DFT-PBEsol predicts that a neutral Xe interstitial in Sc2ZrO in Cmmm (36-atom cell) has a density of states within about 0.4 eV of the Fermi level of 0.769 states/eV per atom.

rMGGAC predicts that Si substituting for C in Cr23C6 in Fm-3m (1 in 6) has a density of states within about 0.4 eV of the Fermi level of 0.834 states/eV per atom.

DFT-r2SCAN gives triclinic Ca3Ag3Ga intermetallic in #2 a density of states within about 0.4 eV of the Fermi level of 0.555 states/eV per atom.

BLYP predicts that a neutral Ga-on-Mg antisite in Mg3Ru2Ga3 in P-62m (24-atom cell) has a density of states within about 0.4 eV of the Fermi level of 0.479 states/eV per atom.

DFT-PBEsol gives a neutral N interstitial in ZnGa3Al12 in P4/mmm (32-atom cell) a density of states within about 0.4 eV of the Fermi level of 0.378 states/eV per atom.

DFT-HSE06 gives a substitutional In impurity at the Ga site (In_Ga) in monoclinic La2Ni2Ga intermetallic in #15 (sublattice concentration 1/6) a density of states within about 0.4 eV of the Fermi level of 0.528 states/eV per atom.

DFT-PBEsol predicts that a neutral C vacancy (next to 4 Hf and 2 Zr) in HfZr4C5 in I4/mmm (50-atom cell) has a density of states within about 0.4 eV of the Fermi level of 0.162 states/eV per atom.

HISS gives a substitutional vanadium impurity at the Ta site in tetragonal tantalum molybdenum nitride (TaMoN) in #129 (sublattice concentration 1/8) a density of states within about 0.4 eV of the Fermi level of 0.219 states/eV per atom.

r2SCAN+rVV10 predicts that neutral antisite Ge on the Pt sublattice (Ge_Pt) (next to 12 Pt) in cubic platinum germanide (Pt7Ge) in #225 (supercell size: 32 atoms) has a density of states within about 0.4 eV of the Fermi level of 0.809 states/eV per atom.

WC gives tetragonal ZrPt4Hg4 intermetallic in #139 a density of states within about 0.4 eV of the Fermi level of 0.625 states/eV per atom.

MS0 gives a substitutional La impurity at the Sr site (La_Sr) in orthorhombic Sr2Cu3InSn4 intermetallic in #21 (sublattice concentration 1/6) a density of states within about 0.4 eV of the Fermi level of 0.302 states/eV per atom.

optB86b-vdW predicts that a substitutional Hg impurity at the Zn site (Hg_Zn) in cubic ordered Hf0.5Ti0.5Zn in #225 (sublattice concentration 1/16) has a density of states within about 0.4 eV of the Fermi level of 0.672 states/eV per atom.